## Ba₃SrNb₂O₉(101̄4) (P6₃/m), outermost layer 2 O, subsurface O, from the bulk band edges
HSE06 results
ionization energy: 6.3 eV

## ZrRh (Pnma), dilute limit of Sb doping
r2SCAN results
remark: it replaces Rh
enthalpy of dissolution per solute atom at saturation: 1.40 eV
change in volume on solute incorporation: 9.7 Å³ per solute atom

## YScAl2 (P4/mmm), (102) surface, ending in Al over YSc
r2SCAN results
surface energy: 1.1 J/m^2

## CdTe (cadmium(II) telluride), platinum hopping between interstitial positions, zinc-blende, net charge 0
RPA+ on r2SCAN's orbitals results
remark: this method missed its lab check
activation energy for 3D migration: 0.53 eV

## Pu(HPO3)2 (P-3m1), neutral O vacancy, O-rich
r2SCAN+rVV10 results
formation energy before relaxation: 5.00 eV
Δμ_tot: 0.0 μB

## monoclinic zirconium oxide (P2₁/c), germanium-on-zirconium substitution neighboring a lanthanum-on-zirconium substitution (Ge_Zr–La_Zr)
HSE06 results
remark: the host may rearrange around Ge_Zr–La_Zr(+1)
(+1/+2) level relative to the valence band maximum: 0.26 eV
(+1/+2) level's depth below the conduction band minimum: 4.94 eV
(0/+1) level relative to the valence band maximum: 0.30 eV
(0/+1) level's depth below the conduction band minimum: 4.91 eV

## orthorhombic Cu₂MnGeS₄(010), outermost layer 2 S, subsurface 2 Cu
r2SCAN results
local magnetic moment of the topmost Mn atoms: 4.16 μB

## PuPt₂(111) (Fd3̄m), outermost layer half a plane of Pt, subsurface Pu
r2SCAN results
local magnetic moment of the topmost Pu atoms: 5.11 μB